Calculated properties

Compound, Space group, Case, Functional, Remark, Result
Ga3Te2Se, "Cm, monoclinic", "sheet, thickness 1 layer", PBE+D3(BJ), -, average nearest-neighbor distance 2.520 Å; thickness between the outermost atoms 5.545 Å; cell parameter a 4.000 Å; unit-cell edge length b 22.98 Å
PtSTe, "P-3m1, trigonal", "bismuth dopant on a tellurium site, sublattice concentration 1/8", PBE+D3(BJ), -, substitutional energy 0.17 eV
CoNi3Si8, "Pm-3m, cubic", -, PET-OMat-S (machine-learned potential), -, Hill shear modulus 45.99 GPa; Hill Young's modulus EH 124.9 GPa; excess enthalpy over a mechanical mixture of Fm-3m NiSi2 and Fm-3m CoSi2 -25.04 meV per atom
GeSiO4, "P21/c, monoclinic", "(010) slab, 4.3 Å thick", PBE+D3(BJ), -, IP 8.75 eV
Rb2NiTe2, "Immm, orthorhombic", "(010) slab, 16.3 Å thick", rev-vdW-DF2, doubtful: it includes the strain energy of another functional's geometry, surface formation energy 0.44 J/m²
SnGe3Si8, "Cm, monoclinic", -, PBE, -, E_form 0.06 eV per atom
BiSbO4, "Cmmm, orthorhombic", "neutral oxygen vacancy (3-fold site), 24-site supercell", r2SCAN, -, maximum change in position of a host atom 0.181 Å
Ti2CrN3, "Immm, orthorhombic", "(010) slab, 4.2 Å thick", PW91, -, magnetization M 0.45 μB/atom
B11 TiAg, P4/nmm, "(110) surface, 8.1 Å film", PET-OMat-S (machine-learned potential), -, surface formation energy 1.48 J/m²
SnSi3, "P-3m1, trigonal", "(10-10) slab, 3.5 Å thick hydrogen-passivated film", revTPSS, -, CBM depth below vacuum 3.54 eV
SrSnN2, "P4/nmm, tetragonal", "niobium dopant on a tin site, sublattice concentration 1/8", PBE, "doubtful: the moment doesn't fit the electron count, so bands are partly filled on this k-mesh", net spin magnetization integrated over the cell 0.704 Bohr magnetons; largest on-site spin moment 0.269 Bohr magnetons
HgZn3Te4, "Amm2, orthorhombic", "antimony dopant on a tellurium site (next to 2 Hg and 2 Zn), Sb doping level: 25%", PBEsol, -, cell parameter a 4.266 Å; unit-cell edge length b 8.825 Å; cell length c 12.39 Å; average bond length at the dopant site (4 nearest neighbors) 2.662 Å; relative change in volume per atom -1.247 %